Computed values

Within HSE06, Cs2CaBrClI2 (Immm) (remark: doubtful: it includes the strain energy of another functional's geometry) is found to have a mixing enthalpy with respect to I4/mmm Cs₂CaCl₂I₂ and I4/mmm Cs₂CaBr₂I₂ of 0.397 meV atom⁻¹.